GaNbO4 [F-43m]; optB88-vdW; lowest optical phonon at the zone centre (negative if imaginary) -69.28 cm⁻¹
beryllium cadmium zinc sulfide (Be3CdZn3S7) [No. 160]; PBEsol; elastic constant C13 48.51 GPa; elastic constant C33 172.9 GPa; elastic constant C44 32.18 GPa; Poisson's ratio (Hill average) 0.299; longitudinal speed of sound in a polycrystal 5.894 km/s; transverse speed of sound in a polycrystal 3.158 km/s
yttrium boride (Y5B) [No. 12]; PBEsol; density of states within about 0.4 eV of the Fermi level 1.395 states/eV per atom; highest zone-centre vibration of the computed cell 430.6 cm⁻¹
titanium palladium germanide (TiPdGe) [No. 194]; r2SCAN (remark: doubtful); density of states within about 0.2 eV of the Fermi level 0.751 states/eV per atom
B3InN4 [No. 215], pressure: 6 GPa; GFN1-xTB (tight binding); volume 8 Å³ per atom
lanthanum ruthenium cobalt arsenide (LaRuCoAs2) [No. 119]; HSE12+SOC; volume 18 Å³ per atom
HfLa2N2O4Zr [No. 5]; HSE06 (remark: doubtful: it includes the strain energy of another functional's geometry); energy of mixing from LaHfNO2 and LaZrNO2 in the I212121 structure 0.762 meV/atom
indium gallium aluminum phosphide (InGaAl2P4) [No. 8], (001) in-plane biaxial strain of -4.5%; HSE06; calculated band gap 1.7 eV
AgBTe2 [No. 12]; PBEsol; bulk modulus 41 GPa
Ta5V intermetallic [No. 65]; PBEsol; density of states within about 0.2 eV of the Fermi level 1.436 states/eV per atom; shear modulus (Hill average) 63.91 GPa; Young's modulus (Hill average) 173.7 GPa; Drude plasma energy (mean over directions) 7.468 eV; resistivity times mean free path, ρλ (mean over directions) 4.770 10⁻¹⁶ Ω m²; Poisson's ratio (Hill average) 0.359
BrCaInO2 [No. 12]; r2SCAN; mean electron effective mass 0.37 electron masses
rubidium sodium arsenide (RbNa2As) [No. 225]; AM05; mean electron effective mass 0.05 electron masses